Simulation summary

At the RPBE level, CsCl-type CuZr shows a volume of 17.9 Å³/atom.

In the lab, unstrained BaTiO3 (P4mm) shows an electronic permittivity of 5.8 (from n squared) and a refractive index of 2.39 (single crystal, wavelength not explicitly stated). In the lab, unstrained BaTiO3 (tetragonal, P4mm) shows a size of the birefringence of 0.055 (single crystal, at 589 nm, 298 K, optically negative, nc < na). At the DFT-PBEsol level, rhombohedral BaTiO3 (space group R3m) (+3% biaxial strain in the (0001) plane, other dimensions held) shows a lowest optical phonon at the zone centre (negative if imaginary) of 136.6 cm⁻¹, a mean electronic relative permittivity of 5.528, a long-wavelength refractive index (mean over directions) of 2.351 and a birefringence (extraordinary less ordinary index) of -0.174.

At the PBE+D3(BJ) level, Nb₂Se₇TeW₂ (space group Cm, no. 8) (+3% biaxial strain in the (100) plane) (remark: doubtful) shows a density of states within about 0.4 eV of the Fermi level of 0.454 states/eV per atom.

At the PBE+D3(BJ) level, B4 magnesium oxide (+2% biaxial strain in the (10-10) plane) shows an energy relative to the unstrained cell of 4.323 meV/atom and a mean in-plane stress, positive in tension of 2.920 GPa.

According to PET-OMat-S (machine-learned potential), B₈CrMo (space group C2/m, no. 12) has a formation energy of -0.18 eV/atom.

According to DFT-PBEsol, AlGa₂N₃ (space group P3m1, no. 156) (+1% biaxial strain in the (0001) plane) (remark: without LO-TO splitting) has a highest zone-center phonon frequency of 738 cm-1.

At the DFT (r2SCAN) level, AgLaO₃ (space group R-3c, no. 167) (started as R-3c) shows a formation energy of -1.93 eV/atom.

At the hybrid DFT (HSE06) level, a sheet of VSnSe4 (+1% uniaxial strain in its plane, at right angles to a shortest lattice vector) (remark: doubtful) shows a largest spin moment on one atom of 1.395 μB.